First-principles data

CaMg5Ta2O2N6 in P4bm by r²SCAN -> magnetic moment 0.00 μB per atom